Within r2SCAN meta-GGA, Ga2Al4P3As3 (P-4m2) is found to have an atomic volume of 21.6 Å3/atom.

Ga4AlAs2Bi3 (Imm2) was studied in r²SCAN+SOC, where its density of states N(E) averaged over approximately EF ± 0.2 eV equals 0.033 states/eV per atom.